Computed values

r²SCAN on HSE06 geometries gives the point defect Ca_Si in 4H-SiC (4H polytype, charge 0, spin 1, on the quasi-cubic site of Si, about Cs symmetry, nucleus: C with 3 Si at 1.84 to 1.86 Å and 1 Ca at 2.24 Å, with the most spin, mean of 2 alike) (remark: in a test radical the isotropic part was over 25% off the all-electron value) an A_iso(¹³C) of 50.1 MHz and a dipolar part of the ¹³C hyperfine interaction, (A∥ − A_iso)/2 of 28.3 MHz. PBEsol on HSE06 geometries predicts that the Al_C–C_i complex in cubic diamond (C) (charge -2, spin 1/2, about Cs symmetry, nucleus: C with 4 C at 1.39 to 1.55 Å, 1.39 Å from the atom with the most spin) has an A_iso(¹³C) of -16.9 MHz, a dipolar part of the ¹³C hyperfine interaction, (A∥ − A_iso)/2 of -1.79 MHz and a Voronoi atomic spin population ρ of 0.012 electrons.